Simulation summary

Task: estimate the r2SCAN result for the La-Ir compound La2Ir7 [R-3m].
Answer: calculated band gap 0.00 eV

Task: estimate the r2SCAN result for the Pt-Ga-Al compound Pt2Ga2Al [P-3m1].
Answer: N(E_F) with SOC 0.18 per eV per atom